DFT results

## hexagonal C1 Si1 in P6₃mc, substitutional Cu on the Si site at a pure-edge threading dislocation (b = a), 4H, Burgers vector b = 1/3⟨11-20⟩, dislocation line ∥ [0001], (11̄00) glide plane, most stable core found, one defect every 10.1 Å along the dislocation
HSE06 on r²SCAN geometries results
remark: not checked against measurements
ground-state charge of the core-segregated defect with EF at the middle of the band gap: -1 e
equilibrium charge state q in the bulk for EF = E_VBM + Eg/2: -1 e
(0/-1) transition level above the bulk valence band maximum for the defect at the dislocation core: 1.18 eV
ε(+1/0) − E_VBM in the bulk: 0.06 eV
ε(0/-1) − E_VBM in the bulk: 1.26 eV
ε(-1/-2) − E_VBM in the bulk: 1.86 eV